Calculated properties

reactant complex for gas-phase abstraction from ScCl3 by SiH3 to give ScCl2 and SiH3Cl, doublet; PW6B95-D3(BJ)//ωB97X-D3(BJ) (remark: not checked against measurements); H_rel (298 K, separated reactants as zero): -52.0 kJ mol⁻¹
gaseous HfCp(OH)3, name: (cyclopentadienyl)trihydroxohafnium; ωB97X-D3(BJ); Hf Hirshfeld charge: 0.72 e; q_Hirshfeld(Cp): -0.04 e; Hirshfeld charge per hydroxo ligand: -0.23 e
TiO2:Al,H (rutile, 1 Al_Ti + 1 H_i in 8 f.u.), lowest arrangement found, (001) film at +2% biaxial strain, space group P1, the ideal rutile cell's axes a ≤ b, single domain at 0 K and fixed strain; r2SCAN+rVV10 with PBEsol's Born charges and ε∞ (remark: this method missed its lab check; undoped rutile TiO2 comes out much too soft); avg. static dielectric constant κ: 105; through-thickness static relative permittivity: 145; static κ along the a axis: 88.6; b-axis static k value: 80.4; static relative permittivity along the c axis: 145
Si(100)-(2×1), with one H on each dimer atom, etch step (*Si)2(*SiH)SiH + HF(g) + H2O(g) → (*Si)(*SiH)SiHF + *SiH + H2O(g) (HF breaking the Si-Si back bond, with H2O as the proton's relay), 1.18 nm² cell; transition-state theory on ωB97M-V//r2SCAN+rVV10 (remark: r2SCAN+rVV10 missed its lab check on barriers); log10 of the unimolecular rate constant in s⁻¹ at 25 °C, adsorbed state to transition state: -17.2; log10 of the unimolecular rate constant in s⁻¹ at 250 °C, adsorbed state to transition state: -5.2; log10 of the unimolecular rate constant in s⁻¹ at 600 °C, adsorbed state to transition state: 1.2
lanthanum replacing hafnium paired with a vacancy of oxygen at the 180-degree domain wall on (100) in polar orthorhombic (Pca21) Hf0.5Zr0.5O2, with the tetragonal pattern reversed and the polar layers in register, cations ordered in planes that alternate along c, charge +1, defect at (0, 0, 0) and (0.25, -0.25, 0.25) of the non-polar parent's cell, 3-fold O site, one defect per 51 Å² of wall; LDA on r2SCAN+rVV10 geometries (remark: not checked against measurements; the defect changes its form as the wall passes; the defect's form is only metastable; uncorrected for its images' field, which can attract the wall); magnitude of the energy change of the defect from one domain to the other: 0.009 eV
N dopant at the O site of amorphous In-Ga-O with cation ratio In:Ga = 3:1, charge -1, as a nitride ion, with N bonded to Ga at 1.85 Å, Ga at 1.91 Å, In at 2.16 Å, In at 2.25 Å; DFT (r2SCAN) (remark: a learned potential made the glass); harmonic wavenumber of the highest localised defect vibration (host immobilised): 727 cm^-1; Bader effective charge of that N: -1.56 e
cubic Sc3SnC [Pm-3m, No. 221], r2SCAN structure; r2SCAN+SOC; product of bulk resistivity and electron mean free path, ρ₀λ, for constant mean free path: 19.8 ×10⁻¹⁶ Ω m²
SiFCH3(a) → CH3(a) + SiF(a) on the Si-terminated (111) surface of TiSi2 with the C54 structure; harmonic transition-state theory on RPBE//rev-vdW-DF2 (remark: the surface itself rearranges); decadic logarithm of the forward rate coefficient in s⁻¹ at 200 °C: -2.2; decadic logarithm of the forward rate coefficient in s⁻¹ at 300 °C: 0.3; decadic logarithm of the forward rate coefficient in s⁻¹ at 400 °C: 2.1; lg(k_rev/s⁻¹) at 300 °C, site-normalised, unit coverages: 6.3
Si–O bond cleavage in Si(OSiH3)3-OH (a cluster model of SiO2) by H3PO4 in aqueous solution, 3 further explicit waters, etchant at 1 mol/L, associative path; ωB97M-V/C-PCM//B3LYP-D4 (remark: this method missed its lab check); G(reactant complex) − G(separated reactants) at 25 °C: 23.2 kJ mol⁻¹; Gibbs free energy of the first transition state (Si-O bond formation) relative to the separated reactants at 25 °C: 54.4 kJ mol⁻¹; ΔG of the first intermediate (adduct) vs. separated reactants at 25 °C: 50.5 kJ mol⁻¹; Gibbs free energy of the second transition state (H transfer) relative to the separated reactants at 25 °C: 69.5 kJ mol⁻¹; Gibbs energy ΔG of the 2nd intermediate (addition complex) relative to the infinitely separated reactants at 25 °C: 52.7 kJ mol⁻¹; TS3 free energy vs. free reactants (Si-O bond rupture, 25 °C): 53.4 kJ mol⁻¹
transition state 1 of the Si(NH2)3-NHSi(CH3)3 + HF2⁻ reaction in water (Si–N scission, cluster model of SiCN), 3 further explicit waters, etchant at 1 mol/L, associative path; at this point: Si-F forms; ωB97M-V/SMD//B3LYP-D4; Wiberg bond index (WBI) for the Si-N bond to the departing group: 0.82; intrinsic atomic orbital (IAO) charge on the Si center: 1.74 e; leaving-nitrogen IAO charge: -1.16 e; Si-F WBO (bond being formed): 0.18
(Mg, Ti)-codoped w-GaN with Mg on 16.7% and Ti on 16.7% of cation sites, (0001) film at -2% biaxial strain, one quasi-random Ga32Mg8Ti8N48 cell; r2SCAN+rVV10; (Z*11 + Z*22)/2 of Ga, mean, with axis 3 along c: 2.70 e; mean c-axis Born effective charge of Ga: 2.83 e; (Z*11 + Z*22)/2 of Mg, mean, with axis 3 along c: 1.90 e; mean c-axis Born effective charge of Mg: 2.06 e; (Z*11 + Z*22)/2 of Ti, mean, with axis 3 along c: 3.54 e; mean c-axis Born effective charge of Ti: 3.71 e
CsCl-type RuAl, Mo_Al defect; DFT (r2SCAN) (remark: not checked against measurements); diagonal component of the isotropic elastic dipole tensor, P11 = P22 = P33 (positive for lattice expansion): 4.4 eV
gaseous B(PH3)⁻, triplet, anion of: (phosphine)boron; PBE0-D3(BJ)//ωB97X-D3(BJ) (remark: the singlet is spin-contaminated, so the true gap is probably about twice this); singlet–triplet electronic energy gap (ES − ET): 0.20 eV
(OH + H)/Si0.5Ge0.5(100) (one Si–OH and one Ge–H per dimer, alternate sides of the row), etch step (*Ge)(*GeH)(*Si)Si(OH) + HF(g) + H2O(g) → (*Ge)(*GeH)(*Si)SiF + H2O(g) + H2O(g) (HF replacing OH, with H2O as the proton's relay), at the Si that starts bonded to O at 1.66, Si at 2.36, Ge at 2.40 and Ge at 2.47 Å, whose 1.66 Å bond breaks, 1.22 nm² cell; HSE06-D3(BJ)//r2SCAN+rVV10 with a ωB97M-V cluster correction (remark: not checked against measurements; one random arrangement of the alloy); energy of co-adsorption of both molecules prior to reaction (exothermic negative): -1.18 eV; E(separated products) − E(separated reactants): -0.39 eV; ΔE (separated reactants → adsorbed products): -1.16 eV; ΔE_des for removal of both gas-phase products: 0.77 eV
α-cristobalite SiO2(101) surface with 4.9 F atoms per nm², intact adsorbed SiMe3(NMe2), coverage 0.61 per nm²; r2SCAN on r2SCAN+rVV10 geometries; adsorption-induced vacuum level shift ΔE_vac (relative to the surface without adsorbate): -1.09 eV
Co at the coincidence interface of Cu(111) with N-terminated TiN(111), one solute atom per 0.66 nm², matched at 4:3 surface cells, rotated by 30°, TiN strained by -2.4% and -2.4%; DFT (r2SCAN) (remark: not checked against measurements; an idealized interface, with no sites tried inside the TiN); surface segregation energy, substitutional solute in bulk Cu to the TiN fracture surface, negative if bound: -1.18 eV